Simulation summary

Compound & Case & Functional & Shortest Mo-Rh contact [Å] & Minimum Mo–Mo separation [Å] & Molybdenum solute charge by Bader partitioning [e] & GB expansion along the plane normal, referenced to the clean GB [Å] \\
\hline
Mo at the Σ9 (221)[1$\bar{1}$0] symmetric tilt grain boundary in fcc Rh & on Rh sites, solute coverage 4.62 atoms/nm² & r2SCAN meta-GGA & 2.63 & 2.69 & 0.94 & 0.04 \\